First-principles data

| Crystal | Space group | Functional | Result |
|---|---|---|---|
| Cs₂RbFe(CN)₆ | P2₁/c | r2SCAN meta-GGA | second-order elastic constant C11 19.8 GPa; second-order elastic constant C12 15.2 GPa; second-order elastic constant C13 10.2 GPa; second-order elastic constant C22 27.4 GPa; second-order elastic constant C23 9.4 GPa; second-order elastic constant C33 21.2 GPa |
| NaGdOSe | I-4m2 | r2SCAN meta-GGA | hull distance 73 meV atom⁻¹; cohesion energy 5.10 eV atom⁻¹; D_calc 5.36 g/cm3 |